DFT results

Q: What does PBE give for CdZn3S2Te2 (space group #115) (+0.8% biaxial strain parallel to (001))?
A: The theoretical smallest direct gap is 0.787 eV.

Q: What does r²SCAN give for Ba2HfPbO6 (space group #123)?
A: The theoretical smallest direct gap is 2.062 eV.